Calculated properties

- Ga5N2P2Sb [R3m]: PET-MAD-S 1.6 (machine-learned potential) incompressibility 89 GPa
- FeCl4 [Cmmm], neutral Cl vacancy (1-fold site), 40-atom cell: rVV10 mean outward NN displacement Δr around the defect 0.403 Å, maximum host-atom displacement 0.403 Å